HSE06 run on BeAlO(BO3) (#4) finished: volume = 9.5 Å³/atom